Computed values

Crystal	Symmetry	Case	Method	Average DOS within approximately ±0.4 eV of the Fermi level [states/eV per atom]
NiAu4Cu2	I4/mmm, no. 139	neutral Au-on-Ni antisite, 28-atom host supercell	vdW-DF-cx	0.420